First-principles data

We ran HSE06 on a (110)-oriented surface of orthorhombic BeCd2O3 (space group Cmc2_1) (10.0 Å film) and found that its mean nearest-neighbor separation is 1.797 Å, its vertical distance between the film's topmost and bottommost nuclei is 9.390 Å and its closest atom–atom distance is 1.609 Å.
When a (001)-oriented surface of triclinic Pt2Au2Cu3 (space group P-1) (12.3 Å film) is calculated with r2SCAN, the mean nearest-neighbor separation is 2.561 Å, the vertical distance between the film's topmost and bottommost nuclei is 11.12 Å and the closest atom–atom distance is 2.486 Å.
When a (100)-oriented surface of tetragonal Cs2MgBr4 (space group I4/mmm) (10.7 Å film) is calculated with HSE06, the mean nearest-neighbor separation is 2.929 Å, the vertical distance between the film's topmost and bottommost nuclei is 8.807 Å and the closest atom–atom distance is 2.583 Å.
When a (100)-oriented surface of tetragonal ZrFe4Si2 (space group P4_2/mnm) (3.4 Å film) is calculated with PBEsol, the mean nearest-neighbor separation is 2.270 Å, the vertical distance between the film's topmost and bottommost nuclei is 2.700 Å and the closest atom–atom distance is 2.198 Å.
When a (11-20)-oriented surface of rhombohedral La2Zr3Zn2 (space group R3m) (12.7 Å film) is calculated with r2SCAN, the mean nearest-neighbor separation is 2.933 Å, the vertical distance between the film's topmost and bottommost nuclei is 10.60 Å and the closest atom–atom distance is 2.679 Å.
When a (001)-oriented surface of orthorhombic perovskite YGaO3 (7.9 Å film) is calculated with HSE06, the mean nearest-neighbor separation is 2.002 Å, the vertical distance between the film's topmost and bottommost nuclei is 7.009 Å and the closest atom–atom distance is 1.888 Å.
We ran r2SCAN on a (0001)-oriented surface of rhombohedral BaPb3 (space group R-3m) (22.9 Å film) and found that its mean nearest-neighbor separation is 3.372 Å, its vertical distance between the film's topmost and bottommost nuclei is 20.28 Å and its closest atom–atom distance is 3.174 Å.
We ran r2SCAN on a (100)-oriented surface of orthorhombic TiTa (space group Cmmm) (4.6 Å film) and found that its mean nearest-neighbor separation is 2.601 Å, its vertical distance between the film's topmost and bottommost nuclei is 2.478 Å and its closest atom–atom distance is 2.591 Å.